Q: What does transition-state theory on optB88-vdW//r2SCAN+rVV10 (no better than guessing on published processes) give for the initial uptake of bis(ethylcyclopentadienyl)ruthenium after the inhibitor methanethiol (100 Pa; a layer with a one-molecule gap in each cell wherever it stays) on TiN(100) (bare) vs. a-Si3N4 (NH2: 4.3 nm⁻², NH: 4.3 nm⁻²) (p_precursor = 10 Pa) (remark: r2SCAN+rVV10 missed its lab check on sticking probabilities; first steps on ideal surfaces, not a film's selectivity; one patch of a glass that a learned potential made; the slab has a lower form; this approach missed its lab check on selectivity; uptake on Si3N4 is rough; uptake on TiN(100) is rough)?
A: The decimal log of the ratio of uptake rates on TiN(100) and on Si3N4 at 150 °C is -5.3, the decimal log of the ratio of uptake rates on TiN(100) and on Si3N4 at 250 °C is -4.2 and the decimal log of the ratio of uptake rates on TiN(100) and on Si3N4 at 350 °C is -3.4.